DFT results

We ran PBEsol on rescaled r2SCAN geometries on an excess carbon atom in a-W64B20N16 (in one cell, at the highest saddle of the easiest endless path, with nearby atoms B 1.57, B 1.66, W 2.07, W 2.09, W 2.18 Å away, without zero-point energy) (remark: not checked against measurements; a cell of the glass isn't fully settled; the settled glass's own saddles weren't calculated, which makes the barrier unsure; an unconverged hop may be higher; for H in metallic glasses such barriers are mostly above the measured ones; a learned potential made the glass) and found that its activation energy of permeation (per atom, from diamond) is 2.11 eV and its activation energy of diffusion is 2.43 eV. We ran r²SCAN on an excess bromine atom in a-Ru50Ta50 (in one cell, at the highest saddle of the easiest endless path, with nearby atoms Ru 2.36, Ru 2.42, Ta 2.54, Ta 2.54, Ta 2.61, Ta 2.64 Å away, without zero-point energy) (remark: not checked against measurements; for H in metallic glasses such barriers are mostly above the measured ones; a learned potential made the glass) and found that its activation energy of permeation (per atom, from Br2 gas) is 4.52 eV.